- ZrO<sub>2</sub>:Ti (Pca2₁, Ti on 9.38% of cation sites), stress-free, one quasi-random Zr29Ti3O64 cell, uniform polarization reversal with the polar and spacer layers swapping roles: r2SCAN+rVV10 (remark: this method missed its lab check; another path to the same state is lower; real films switch at far lower fields) intrinsic E<sub>c</sub> from the steepest slope of the path (forward) 11.5 MV/cm, homogeneous-switching coercive field from the path's steepest slope, backward 11.5 MV/cm
- Ca-Si co-doped wurtzite GaN with 4.17% Ca and 4.17% Si on the cation sites, stress-free, one quasi-random Ga44Ca2Si2N48 cell, uniform polarization reversal through the layered hexagonal structure: GGA-PBEsol (remark: the same calculation in r2SCAN+rVV10 missed its lab check; real films switch at far lower fields) intrinsic E<sub>c</sub> from the steepest slope of the path (forward) 41.1 MV/cm, homogeneous-switching coercive field from the path's steepest slope, backward 41.3 MV/cm
- HfO<sub>2</sub>:Ce (Pca2₁, Ce on 6.25% of cation sites), (111) film at -3% biaxial strain, one quasi-random Hf30Ce2O64 cell, uniform polarization reversal with the polar and spacer layers swapping roles: r2SCAN+rVV10 (remark: this method missed its lab check; real films switch at far lower fields) intrinsic E<sub>c</sub> from the steepest slope of the path (forward) 8.9 MV/cm, homogeneous-switching coercive field from the path's steepest slope, backward 9.1 MV/cm
- polar Pca2₁ HfO<sub>2</sub> containing Ca on 3.12% of cation sites together with compensating O-site vacancies on 1.56% of O sites, (001) film at 0% biaxial strain, one quasi-random Hf31CaO63 cell, uniform polarization reversal with oxygen crossing the cation planes, through Pbcm: LDA (remark: the same calculation in r2SCAN+rVV10 missed its lab check; real films switch at far lower fields) intrinsic E<sub>c</sub> from the steepest slope of the path (forward) 19.4 MV/cm, homogeneous-switching coercive field from the path's steepest slope, backward 19.3 MV/cm
- Ca-Si co-doped wurtzite AlN with 4.17% Ca and 4.17% Si on the cation sites, stress-free, one quasi-random Al44Ca2Si2N48 cell, uniform polarization reversal through the layered hexagonal structure: r2SCAN+rVV10 (remark: this method missed its lab check; real films switch at far lower fields) intrinsic E<sub>c</sub> from the steepest slope of the path (forward) 33.3 MV/cm, homogeneous-switching coercive field from the path's steepest slope, backward 33.5 MV/cm
- In- and Nb-codoped o-HfO<sub>2</sub> (Pca2₁), In at 12.5% and Nb at 12.5% of the cation sublattice, stress-free, one quasi-random Hf24In4Nb4O64 cell, uniform polarization reversal through the tetragonal structure: r2SCAN+rVV10 (remark: this method missed its lab check; the tetragonal structure is no minimum here, so the path may pass by others; real films switch at far lower fields) intrinsic E<sub>c</sub> from the steepest slope of the path (forward) 13.3 MV/cm, homogeneous-switching coercive field from the path's steepest slope, backward 14.0 MV/cm
- polar orthorhombic (Pca21) Hf0.5Zr0.5O2 with Ge on 9.38% of the cation sites, stress-free, one quasi-random Zr15Hf14Ge3O64 cell, uniform polarization reversal through the tetragonal structure: r²SCAN (remark: the same calculation in r2SCAN+rVV10 missed its lab check; real films switch at far lower fields) intrinsic E<sub>c</sub> from the steepest slope of the path (forward) 9.6 MV/cm, homogeneous-switching coercive field from the path's steepest slope, backward 6.7 MV/cm
- polar orthorhombic (Pca21) Hf0.5Zr0.5O2 with Si on 6.25% of the cation sites, stress-free, one quasi-random Hf15Zr15Si2O64 cell, uniform polarization reversal with oxygen crossing the cation planes, through Pbcm: GGA-PBEsol (remark: the same calculation in r2SCAN+rVV10 missed its lab check; real films switch at far lower fields) intrinsic E<sub>c</sub> from the steepest slope of the path (forward) 19.1 MV/cm, homogeneous-switching coercive field from the path's steepest slope, backward 19.2 MV/cm
- polar orthorhombic (Pca21) Hf0.5Zr0.5O2 with Mg on 3.12% of the cation sites and compensating vacancies on 1.56% of the O sites, (111) film at -1% biaxial strain, one quasi-random Zr16Hf15MgO63 cell, uniform polarization reversal with the polar and spacer layers swapping roles: r2SCAN+rVV10 (remark: this method missed its lab check; real films switch at far lower fields) intrinsic E<sub>c</sub> from the steepest slope of the path (forward) 11.3 MV/cm, homogeneous-switching coercive field from the path's steepest slope, backward 8.9 MV/cm
- HfO<sub>2</sub> (Pca2₁), (011) film at -2% biaxial strain, uniform polarization reversal with oxygen crossing the cation planes, through Pbcm: r2SCAN+rVV10 (remark: this method missed its lab check; real films switch at far lower fields) intrinsic E<sub>c</sub> from the steepest slope of the path (forward) 17.6 MV/cm, homogeneous-switching coercive field from the path's steepest slope, backward 17.6 MV/cm
- polar Pca2₁ HfO<sub>2</sub> containing In on 18.8% of cation sites together with compensating O-site vacancies on 4.69% of O sites, stress-free, one quasi-random Hf26In6O61 cell, uniform polarization reversal with oxygen crossing the cation planes, through Pbcm: GGA-PBEsol (remark: the same calculation in r2SCAN+rVV10 missed its lab check; real films switch at far lower fields) intrinsic E<sub>c</sub> from the steepest slope of the path (forward) 25.2 MV/cm, homogeneous-switching coercive field from the path's steepest slope, backward 18.7 MV/cm
- polar orthorhombic (Pca21) HfO2 with uncompensated vacancies on 1.56% of the O sites, (001) film at +2% biaxial strain, Hf32O63 cell, uniform polarization reversal with oxygen crossing the cation planes, through Pbcm: LDA (remark: the same calculation in r2SCAN+rVV10 missed its lab check; real films switch at far lower fields) intrinsic E<sub>c</sub> from the steepest slope of the path (forward) 15.6 MV/cm, homogeneous-switching coercive field from the path's steepest slope, backward 15.7 MV/cm
- Sc- and Ta-codoped o-ZrO<sub>2</sub> (Pca2₁), Sc at 3.12% and Ta at 3.12% of the cation sublattice, stress-free, one quasi-random Zr30ScTaO64 cell, uniform polarization reversal with the polar and spacer layers swapping roles: r2SCAN+rVV10 (remark: this method missed its lab check; another path to the same state is lower; real films switch at far lower fields) intrinsic E<sub>c</sub> from the steepest slope of the path (forward) 15.0 MV/cm, homogeneous-switching coercive field from the path's steepest slope, backward 14.8 MV/cm
- polar orthorhombic (Pca21) ZrO2 with Gd on 6.25% of the cation sites and Ta on 6.25% of the cation sites, stress-free, one quasi-random Zr28Gd2Ta2O64 cell, uniform polarization reversal with the polar and spacer layers swapping roles: GGA-PBEsol (remark: the same calculation in r2SCAN+rVV10 missed its lab check; real films switch at far lower fields) intrinsic E<sub>c</sub> from the steepest slope of the path (forward) 8.9 MV/cm, homogeneous-switching coercive field from the path's steepest slope, backward 10.3 MV/cm
- polar orthorhombic (Pca21) Hf0.5Zr0.5O2, (111) film at 0% biaxial strain, one quasi-random Hf16Zr16O64 cell, uniform polarization reversal with oxygen crossing the cation planes, through Pbcm: r2SCAN+rVV10 (remark: this method missed its lab check; real films switch at far lower fields) intrinsic E<sub>c</sub> from the steepest slope of the path (forward) 15.7 MV/cm, homogeneous-switching coercive field from the path's steepest slope, backward 15.8 MV/cm
- polar orthorhombic (Pca21) Hf0.5Zr0.5O2 with Ti on 9.38% of the cation sites, stress-free, one quasi-random Zr15Hf14Ti3O64 cell, uniform polarization reversal with oxygen crossing the cation planes, through Pbcm: r2SCAN+rVV10 (remark: this method missed its lab check; real films switch at far lower fields) intrinsic E<sub>c</sub> from the steepest slope of the path (forward) 13.8 MV/cm, homogeneous-switching coercive field from the path's steepest slope, backward 13.8 MV/cm
- polar orthorhombic (Pca21) Hf0.5Zr0.5O2 with Ga on 6.25% of the cation sites and compensating vacancies on 1.56% of the O sites, (111) film at -1% biaxial strain, one quasi-random Hf15Zr15Ga2O63 cell, uniform polarization reversal with the polar and spacer layers swapping roles: r²SCAN (remark: the same calculation in r2SCAN+rVV10 missed its lab check; real films switch at far lower fields) intrinsic E<sub>c</sub> from the steepest slope of the path (forward) 6.8 MV/cm, homogeneous-switching coercive field from the path's steepest slope, backward 5.8 MV/cm
- polar Pca2₁ ZrO<sub>2</sub> containing Ba on 3.12% of cation sites together with compensating O-site vacancies on 1.56% of O sites, (001) film at -2% biaxial strain, one quasi-random Zr31BaO63 cell, uniform polarization reversal with the polar and spacer layers swapping roles: GGA-PBEsol (remark: the same calculation in r2SCAN+rVV10 missed its lab check; real films switch at far lower fields) intrinsic E<sub>c</sub> from the steepest slope of the path (forward) 10.2 MV/cm, homogeneous-switching coercive field from the path's steepest slope, backward 7.4 MV/cm
- polar orthorhombic (Pca21) Hf0.5Zr0.5O2 with Y on 6.25% of the cation sites and compensating vacancies on 1.56% of the O sites, (111) film at 0% biaxial strain, one quasi-random Hf15Zr15Y2O63 cell, uniform polarization reversal with oxygen crossing the cation planes, through Pbcm: r2SCAN+rVV10 (remark: this method missed its lab check; real films switch at far lower fields) intrinsic E<sub>c</sub> from the steepest slope of the path (forward) 17.8 MV/cm, homogeneous-switching coercive field from the path's steepest slope, backward 16.4 MV/cm
- wurtzite AlN containing 27.1 at.% scandium relative to total cations, (0001) film at -1% biaxial strain, one quasi-random Al35Sc13N48 cell, uniform polarization reversal through the layered hexagonal structure: r2SCAN+rVV10 (remark: this method missed its lab check; real films switch at far lower fields) intrinsic E<sub>c</sub> from the steepest slope of the path (forward) 30.8 MV/cm, homogeneous-switching coercive field from the path's steepest slope, backward 30.4 MV/cm
- Hf<sub>0.5</sub>Zr<sub>0.5</sub>O<sub>2</sub>:Ce (Pca2₁, Ce on 3.12% of cation sites), stress-free, one quasi-random Zr16Hf15CeO64 cell, uniform polarization reversal through the tetragonal structure: GGA-PBEsol (remark: the same calculation in r2SCAN+rVV10 missed its lab check; real films switch at far lower fields) intrinsic E<sub>c</sub> from the steepest slope of the path (forward) 12.8 MV/cm, homogeneous-switching coercive field from the path's steepest slope, backward 12.9 MV/cm
- wurtzite AlN containing 4.17 at.% dysprosium relative to total cations, stress-free, one quasi-random Al46Dy2N48 cell, uniform polarization reversal through the layered hexagonal structure: LDA (remark: the same calculation in r2SCAN+rVV10 missed its lab check; real films switch at far lower fields) intrinsic E<sub>c</sub> from the steepest slope of the path (forward) 26.9 MV/cm, homogeneous-switching coercive field from the path's steepest slope, backward 27.0 MV/cm
- polar orthorhombic (Pca21) ZrO2 with Ge on 6.25% of the cation sites, (111) film at +1% biaxial strain, one quasi-random Zr30Ge2O64 cell, uniform polarization reversal with the polar and spacer layers swapping roles: LDA (remark: the same calculation in r2SCAN+rVV10 missed its lab check; real films switch at far lower fields) intrinsic E<sub>c</sub> from the steepest slope of the path (forward) 5.8 MV/cm, homogeneous-switching coercive field from the path's steepest slope, backward 5.8 MV/cm
- wurtzite AlN containing 8.33 at.% scandium relative to total cations, (0001) film at 0% biaxial strain, one quasi-random Al44Sc4N48 cell, uniform polarization reversal through the layered hexagonal structure: r²SCAN (remark: the same calculation in r2SCAN+rVV10 missed its lab check; real films switch at far lower fields) intrinsic E<sub>c</sub> from the steepest slope of the path (forward) 35.3 MV/cm, homogeneous-switching coercive field from the path's steepest slope, backward 35.3 MV/cm
- wurtzite Al0.75Sc0.25N with P on 8.33% of the anion sites, stress-free, one quasi-random Al36Sc12P4N44 cell, uniform polarization reversal through the layered hexagonal structure: r²SCAN (remark: the same calculation in r2SCAN+rVV10 missed its lab check; real films switch at far lower fields) intrinsic E<sub>c</sub> from the steepest slope of the path (forward) 25.2 MV/cm, homogeneous-switching coercive field from the path's steepest slope, backward 22.8 MV/cm
- ZrO<sub>2</sub>:Ce (Pca2₁, Ce on 12.5% of cation sites), stress-free, one quasi-random Zr28Ce4O64 cell, uniform polarization reversal with the polar and spacer layers swapping roles: LDA (remark: the same calculation in r2SCAN+rVV10 missed its lab check; real films switch at far lower fields) intrinsic E<sub>c</sub> from the steepest slope of the path (forward) 7.7 MV/cm, homogeneous-switching coercive field from the path's steepest slope, backward 7.4 MV/cm
- polar Pca2₁ ZrO<sub>2</sub> containing Sr on 3.12% of cation sites together with compensating O-site vacancies on 1.56% of O sites, (001) film at -2% biaxial strain, one quasi-random Zr31SrO63 cell, uniform polarization reversal with the polar and spacer layers swapping roles: GGA-PBEsol (remark: the same calculation in r2SCAN+rVV10 missed its lab check; real films switch at far lower fields) intrinsic E<sub>c</sub> from the steepest slope of the path (forward) 8.6 MV/cm, homogeneous-switching coercive field from the path's steepest slope, backward 6.8 MV/cm
- ZrO<sub>2</sub>:(Ta,N) in the polar Pca2₁ phase, 12.5% cation-site Ta and 6.25% anion-site N, stress-free, one quasi-random Zr28Ta4O60N4 cell, uniform polarization reversal with oxygen crossing the cation planes, through Pbcm: GGA-PBEsol (remark: the same calculation in r2SCAN+rVV10 missed its lab check; real films switch at far lower fields) intrinsic E<sub>c</sub> from the steepest slope of the path (forward) 14.9 MV/cm, homogeneous-switching coercive field from the path's steepest slope, backward 14.2 MV/cm
- polar Pca2₁ ZrO<sub>2</sub> containing Sc on 6.25% of cation sites together with compensating O-site vacancies on 1.56% of O sites, (111) film at -3% biaxial strain, one quasi-random Zr30Sc2O63 cell, uniform polarization reversal with the polar and spacer layers swapping roles: r2SCAN+rVV10 (remark: this method missed its lab check; real films switch at far lower fields) intrinsic E<sub>c</sub> from the steepest slope of the path (forward) 12.0 MV/cm, homogeneous-switching coercive field from the path's steepest slope, backward 9.4 MV/cm
- Sc- and Nb-codoped o-ZrO<sub>2</sub> (Pca2₁), Sc at 6.25% and Nb at 6.25% of the cation sublattice, stress-free, one quasi-random Zr28Sc2Nb2O64 cell, uniform polarization reversal with oxygen crossing the cation planes, through Pbcm: LDA (remark: the same calculation in r2SCAN+rVV10 missed its lab check; real films switch at far lower fields) intrinsic E<sub>c</sub> from the steepest slope of the path (forward) 14.4 MV/cm, homogeneous-switching coercive field from the path's steepest slope, backward 14.3 MV/cm
- wurtzite AlN containing 8.33 at.% indium relative to total cations, stress-free, one quasi-random Al44In4N48 cell, uniform polarization reversal through the layered hexagonal structure: r²SCAN (remark: the same calculation in r2SCAN+rVV10 missed its lab check; real films switch at far lower fields) intrinsic E<sub>c</sub> from the steepest slope of the path (forward) 34.5 MV/cm, homogeneous-switching coercive field from the path's steepest slope, backward 34.5 MV/cm
- polar Pca2₁ Hf<sub>0.5</sub>Zr<sub>0.5</sub>O<sub>2</sub> containing Sc on 6.25% of cation sites together with compensating O-site vacancies on 1.56% of O sites, (111) film at -1% biaxial strain, one quasi-random Hf15Zr15Sc2O63 cell, uniform polarization reversal through the tetragonal structure: r²SCAN (remark: the same calculation in r2SCAN+rVV10 missed its lab check; real films switch at far lower fields) intrinsic E<sub>c</sub> from the steepest slope of the path (forward) 12.3 MV/cm, homogeneous-switching coercive field from the path's steepest slope, backward 10.4 MV/cm